Simulation summary

Calculations on the (La_Zr + La_Zr) complex in ZrHfO4 (space group Pc) (polar orthorhombic phase, Hf and Zr in alternate (001) planes, charge -1, spin 1/2, about C1 symmetry, nucleus: La with 8 O at 2.23 to 2.97 Å, part of the defect, 5.79 Å from the atom with the most spin) with r2SCAN on HSE06 geometries (remark: this charge is never the stable one) yield a ∫(ρ↑ − ρ↓) dV over the atom's Voronoi cell of 0.000 electrons.
Calculations on a N_O center in polar orthorhombic HfO2 (space group Pca21) (O site surrounded by 3 Hf atoms averaging 2.10 Å away, m_tot(q = 0) = 1 μB, m_tot(q = -1) = 0 μB, q = -1 not in its ground-state configuration) with r²SCAN (remark: such values missed their lab check) yield an energy released on relaxing charge state 0 from the equilibrium geometry of charge state -1 to its own of 1.09 eV, a Huang–Rhys factor in charge state 0, starting from the geometry of charge state -1 of 32, an effective mode energy in charge state 0, one-dimensional 0/-1 configuration coordinate of 28 meV, an energy released on relaxing charge state -1 from the equilibrium geometry of charge state 0 to its own of 1.14 eV, a Huang–Rhys factor in charge state -1, starting from the geometry of charge state 0 of 32 and an effective mode energy in charge state -1, one-dimensional 0/-1 configuration coordinate of 30 meV.
Calculations on a Ga atom (with a share of the trapped electrons; neighbours O at 1.85, 1.89 and 2.02 Å; nearest metal In at 2.63 Å; 1.53 Å from the defect) at an O vacancy (charge 0; the missing O was bonded to 1 In and 2 Ga; nearest metals Ga at 1.5 Å, In at 1.9 Å, Ga at 2.2 Å, Ga at 3.4 Å and Ga at 3.5 Å) in amorphous 3:2:1 indium-gallium-zinc oxide with r²SCAN (remark: such values missed their lab check; a learned potential made the glass; the sign means little, as η is near 1) yield a ⁷¹Ga quadrupole coupling constant (C_Q) of 21.6 MHz and an electric-field-gradient (EFG) asymmetry η of 0.96.
Calculations on gaseous ZnMe(SiCl3) (name: methyl(trichlorosilyl)zinc) with CCSD(T)//ωB97X-D3(BJ) (remark: not checked against measurements) yield an ionization energy without geometry relaxation of 9.55 eV, an adiabatic IP of 8.97 eV, an electron affinity E(optimized neutral) − E(optimized anion) of 0.64 eV and an anion vertical electron detachment energy (VEDE) of 1.60 eV.
With PBEsol, we obtain for wurtzite GaN with Ca on 12.5% of the cation sites and Sn on 12.5% of the cation sites (stress-free, one quasi-random Ga36Ca6Sn6N48 cell, uniform polarization reversal through the layered hexagonal structure) (remark: the same calculation in r2SCAN+rVV10 missed its lab check; real films switch at far lower fields) an intrinsic coercive field from the maximum slope of the switching path, forward of 30.2 MV/cm and an intrinsic coercive field from the maximum slope of the switching path, backward of 29.6 MV/cm.
Calculations on beryllium-doped Hf0.5Zr0.5O2 in the polar Pca2_1 phase, Be on 3.12% of cation sites with compensating V_O on 1.56% of O sites (epitaxial constraint: polar phase (111), biaxial strain -2%, orientation of lowest energy for this phase, 1 SQS, Zr16Hf15BeO63) with HSE06 on r2SCAN+rVV10 geometries (remark: not checked against measurements) yield a ΔE vs. polar Pca21 film of 0.0 meV per formula unit.
Calculations on the (Li_Zn + Cl_Se) complex in ZnSe (charge 0, atom: Li with 1 Cl at 2.46 Å and 3 Se at 2.48 Å, part of the defect) with HSE06 ΔSCF on r2SCAN geometries (remark: such values missed their lab check, which had only other elements) yield a Li 1s XPS chemical shift vs. Li on the Zn site (q = -1) of 1.06 eV.
Calculations on H at the symmetric Σ11 (332)[1-10] tilt GB in face-centered cubic Cu (solute concentration per unit boundary area: 0.83 nm⁻²) with PBEsol (remark: the same calculation in r2SCAN missed its lab check) yield a min. E_seg, E(most stable segregation site) − E(most stable site in bulk Cu) of -0.11 eV.
Calculations on CH3OH* → CH3O* + H* on Mo(110) already carrying 2.9 × 10¹⁴ (CH3)3CN/cm² (cell cross-section 1.75 nm^2) with harmonic transition-state theory on r2SCAN+rVV10//rev-vdW-DF2 (remark: the same calculation in rev-vdW-DF2 missed its lab check on clean surfaces' barriers) yield a log10 of the forward rate constant in s⁻¹ at 200 °C of 11.8, a log10 of the forward rate constant in s⁻¹ at 300 °C of 12.0, a log10 of the forward rate constant in s⁻¹ at 400 °C of 12.2 and a log10 of the reverse rate coefficient in s⁻¹ per surface site at 300 °C, for unit coverages of the reacting species of -4.6.
With HSE06 ΔSCF, we obtain for an O atom (bonded to 3 Al at 1.77 to 1.87 Å; 2.7 Å from the defect's centre; 2.2 Å into the amorphous Al2O3 from the interface) at an O vacancy with added F (charge +1; 0.9 Å into the amorphous Al2O3 from the interface) in a stack of Al2O3 on As-terminated In0.5Ga0.5As(001) (remark: atoms' shifts narrowly missed their lab check; one small model of the interface; the alloy is an ordered stand-in) an oxygen 1s binding energy minus its average over the interior of the amorphous Al2O3 lacking the defect of 0.94 eV.
With DD-r2SCAN, we obtain for an Al_C center in 4H-SiC (at the h site of C, total magnetic moment 2 μ_B for q = +1 and 1 μ_B for q = 0) (remark: the same atoms are lower as another defect; the spin is unsure; such values missed their lab check) a vertical photoluminescence energy for electron capture at charge +1 of 1.63 eV, a vertical defect-to-conduction-band transition energy, initial charge 0 of 2.40 eV, a vertical optical emission energy, defect to valence band, charge 0 before capture of 1.10 eV and a vertical photoionisation energy for hole release from charge state +1 of 1.87 eV.
Calculations on Sn on Zn's site near the interface of amorphous Al2O3 on amorphous InGaZn4O7 (2.7 Å into the amorphous InGaZn4O7 from interface 2, at a site bonded to 4 O) with TASK (remark: one site in one model; shallow levels aren't counted) yield a stable charge state at the a-InGaZn4O7 VBM of 2 e and a stable charge state at the CBM of amorphous InGaZn4O7 of 0.00 e.
With RPBE//rev-vdW-DF2, we obtain for Co(NO) on the Al/Co-terminated (110) surface of CoAl at an initial O coverage of 11.0 atoms nm⁻² (cell cross-section 0.91 nm^2) (remark: the same calculation in rev-vdW-DF2 missed its lab check on clean surfaces; may include the slab's own magnetism; it binds differently on the clean surface) a ΔΔE_ads vs. clean surface (positive = weaker binding) of 0.24 eV.
Calculations on the •Si≡Si3 defect near the HfSiO4/Si(001) interface (0.6 Å into the Si from interface 1, the upper (001) face of Si against HfSiO4, total charge 0, reaction: Si• + H2S → Si-SH + H) with HISS (remark: one path at one site in one model; the released atom ends up bonded, not free; an end point may not be fully relaxed; the path dips below its start; not checked against measurements) yield an EIS − E(DB⁰) − E(H2S, gas) of 0.55 eV.
Calculations on barium-doped Hf0.5Zr0.5O2 in the polar Pca2_1 phase, Ba on 3.12% of cation sites with compensating V_O on 1.56% of O sites (Zr16Hf15BaO63 SQS (one configuration), (111) film strained biaxially by -1%, collective polarization reversal, anions crossing the cation planes, Pbcm-mediated) with r2SCAN+rVV10 (remark: not checked against measurements) yield an energy barrier to polarisation reversal, ΔEb of 136.3 meV per formula unit, an E_reversed − E_initial (dopants fixed in place) of -1.7 meV per formula unit, a Ps along c (ΔP/2) of 62.7 μC cm⁻² and a spontaneous polarization Ps perpendicular to the film plane of 36.9 μC cm⁻².
Calculations on an O atom (of a hydroxyl; neighbours Zn at 1.93 Å (which has 4 O), Zn at 2.08 Å (5 O), Zn at 2.14 Å (5 O); H at 0.976 Å; 0.98 Å from the defect) at interstitial H (charge -1; as a hydroxyl; nearest metals Zn at 2.3 Å, Zn at 2.4 Å, Zn at 2.5 Å, Zn at 2.6 Å and In at 2.8 Å) in amorphous 2:1:3 indium-gallium-zinc oxide with r²SCAN (remark: not checked against measurements; a learned potential made the glass; metals trap two of the electrons, and in HSE06 such forms are almost never as stable as charge +1; includes a lasting rearrangement of the glass; without the cell's charged background, about 0.2 eV higher per unit of positive charge; with the core hole its sign may differ) yield an O 1s binding energy shift in the initial-state approximation, relative to the O mean in the pristine film of 0.36 eV and an initial-state ΔBE(O 1s) vs. the same atom without the defect of 0.22 eV.
Calculations on H3PO4 attack on cluster-modeled low-k organosilicate (Si(CH3)F2-OSiH3) in water with Si-O bond rupture (associative pathway, 3 additional explicit waters, etchant concentration 1 mol/L) with r2SCAN-D4/SMD//B3LYP-D4 (remark: this method missed its lab check) yield a Gibbs energy of activation at 25 °C taken as the largest increase from the reactants or any preceding minimum of 57.7 kJ/mol and a common logarithm of the transition-state theory (TST) rate per bond per second in 1 molar etchant at 25 °C of 2.7.
With rev-vdW-DF2, we obtain for the reaction AlH3Cl* → AlH3* + Cl* on Al-terminated D023-ZrAl3(110) (remark: this method puts whole depositions too far uphill) a reaction energy E_rxn, non-interacting separate adsorbates of -0.34 eV.
With HISS, we obtain for an H-decorated V_Si near the Si2N2O/Si(001) interface (z = 3.5 Å into Si, with z = 0 at interface 1) (remark: one site in one model; one charge is only metastable; the same calculation in HSE06 missed its lab check) a trap energy ET − EV for the -1/-2 transition, referenced to the Si valence band of 1.50 eV.
Calculations on the band of the bend of OH bonded to Si (mixed with the Si-O stretch of OH bonded to Si; motion of the slab's own bonds; 3 modes per cell) at the reacting site before the step O-H* + Si(nPr)(OMe)3 → O-Si(OMe)3* + C3H8 on α-cristobalite SiO2(101) with 4.9 single silanols per nm² (1.6 nm² cell) with r2SCAN+rVV10 (remark: not checked against measurements) yield an IR intensity per cell with the field normal to the surface of 8.2 km/mol.
Calculations on the band of the Si-N stretch of NH2 bonded to Si (3 modes per cell) on β-Si3N4(10-10) with 4.5 NH2/nm² and 4.5 NH/nm² (supercell cross-section 1.3 nm²) with HSE06-D3(BJ) (remark: such values missed their lab check in r2SCAN+rVV10) yield an intensity-weighted mean harmonic frequency of 875 cm^-1.
With HSE06, we obtain for a Si vacancy near the interface of pseudomorphic Si on Si0.75Ge0.25(001) (7.6 Å into the Si0.75Ge0.25 from interface 1, at a site bonded to 1 Ge + 3 Si) (remark: one site in one model; this method missed its lab check) an isotropic HFCC (29Si) of the atom with the largest spin population, charge state +1 of -270.9 MHz.
Calculations on a surface Ti atom (bonded to 8 Si, and to N of the adsorbate; 0.1 Å above the adsorbate-free surface's top heavy atom) beside reacted HfCp(NMe2)3 (split into C6H18HfN3 (on Si and Ti) and C5H5 (on Ti)) on bare C54-phase TiSi2(001) (0.64 nm⁻² coverage) with RPBE ΔSCF on r2SCAN+rVV10 geometries (remark: its lab check passed, but had no case like this; the thin slab distorts; the surface is metastable, as it has a lower form; other products may be lower) yield a binding energy offset of the titanium 2p3/2 photoemission peak from the substrate's own peak of 0.55 eV.
With rev-vdW-DF2, we obtain for Ta(CH3)3Cl2* ⟶ Ta(CH3)3Cl* + Cl* on a 7.2 nm⁻² Cl-precovered, Al-terminated Al3Ta(110) surface (cell cross-section 1.4 nm^2) (remark: this method missed its lab check on clean surfaces' barriers; the layer has a lower arrangement that the search missed; the barrier may be far too high, as the path may not begin at the reactant's lowest pose; the surface itself rearranges; counts from the reactant's rearranged layer; may include a further rebuilding of the surface; only an estimate, as no saddle converged) an ETS relative to the gas-phase reactant of 0.98 eV.
Calculations on a substrate-free Hf0.5Zr0.5O2 film 6 cation layers thick, cut parallel to the (-111) plane of the monoclinic P21/c crystal (Hf and Zr on alternating cation planes, unpassivated surfaces, 1 Ba_Hf and 1 V_O per 44 Å² supercell, dopants in the next-to-outermost cation layer) with r2SCAN+rVV10 (remark: not checked against measurements) yield an incorporation energy per Ba dopant from rocksalt BaO, with monoclinic HfO2 as by-product of 1.592 eV per Ba and a doping-induced change in the vacuum level difference (dopant-side surface minus opposite surface) of -0.61 eV.
With r²SCAN, we obtain for Si diffusing along the (10-12)[1-210] STGB of hcp Ru (remark: this method missed its lab check; may depend on the cell's width) a change in diffusion activation energy from bulk to boundary (direction of lowest activation energy) of -0.90 eV and an activation enthalpy of s·δ·Dgb relative to volume diffusion, lowest-energy direction of -1.97 eV.
Calculations on a Rh_i center in GaN (charge +1, spin 1, about C3v symmetry, nucleus: Ga with 4 N at 1.92 to 1.94 Å, 4.12 Å from the atom with the most spin, mean of 3 alike) with PBEsol on HSE06 geometries yield a ⁶⁹Ga nuclear quadrupole coupling eQV_zz/h of 5.98 MHz and a ∫(ρ↑ − ρ↓) dV over the atom's Voronoi cell of 0.024 electrons.
Calculations on the product complex of the gas-phase protolysis Rh(CH2CHCH2)(CO)2 + HBr → RhBr(CO)2 + CH3CHCH2 (singlet) with PW6B95-D3(BJ)//ωB97X-D3(BJ) (remark: not checked against measurements) yield a ΔH_298 with respect to the isolated reactants of -105.8 kJ/mol.
With r2SCAN with HSE06 band edges, we obtain for a Pd_Ti center in rhombohedral TiBaO3 (remark: a further charge may be stable) a most positive stable charge state of 1 e.
With ωB97M-V/SMD//B3LYP-D4 with 12 explicit outer waters, we obtain for aqueous [Ru(C3H2O4)2(H2O)2]²⁻ (octahedral, singlet, ligand bound by 4 carboxyl O; ligand, in any protonation state: malonate) a total outer-water charge (IAO) of -0.49 e.
With ωB97M-V//r2SCAN+rVV10, we obtain for adsorbed SiH2I2 on clean AlN(10-10) (coverage 1.08 per nm², reacted: split into SiH2I (on Al and N) and I (on Al), 1 I-Si bond opened) (remark: not checked against measurements; other products may be lower) an adsorption energy of the reacted state relative to the gas-phase molecule (negative if exothermic) of -4.08 eV.
With HISS + one-dimensional multiphonon theory with HSE06 coupling, we obtain for Ag on Zn's site next to a vacancy of Zn in wurtzite ZnO (space group P63mc) (net spin 0 μB at charge -1 and 1 μB at charge -2) (remark: a lower electronic state was found; such values missed their lab check badly, and real capture can be far faster) an electron trapping cross-section at 300 K, direct multiphonon mechanism, trap charge -1 before capture of 1.5e-21 cm².